First-principles data

[r2SCAN+rVV10] RbLaPt4 [Pmma]: net moment = 0.00 μB per atom
[r2SCAN] CdSnF4 [C2/c]: net moment = 0.00 μB per atom
[r2SCAN] Ti2ZnN MAX phase: net moment = 0.00 μB per atom
[r2SCAN] Li3LaAs2 [P-3m1]: net moment = 0.00 μB per atom